PBEsol on r2SCAN geometries predicts that Ru interstitial in a-Ru72B28 (initial guess: largest voids, structure relaxed, mean across sites) (remark: not checked against measurements; a learned potential made the glass; other atoms move most in some hops; a lower path may be missing) has a solution energy at the easiest hop's saddle against bulk Ru of 2.65 eV.